DFT results

With DFT-r2SCAN, we obtain for a Ga atom (bonded to 4 O; 3.70 Å from the defect) at an O vacancy holding one H (charge -1; as H on metal; the missing O was bonded to 2 In and 1 Zn; nearest metals Zn at 1.7 Å, In at 1.7 Å, In at 2.3 Å, Zn at 3.2 Å and In at 3.3 Å) in amorphous InGaZnO4 of low density (5.53 g/cm³) (remark: such values missed their lab check; a learned potential made the glass; metals trap two of the electrons, and in HSE06 such forms are almost never as stable as charge +1) a quadrupole coupling C_Q of ⁷¹Ga of -17.6 MHz and a field-gradient asymmetry η of 0.87.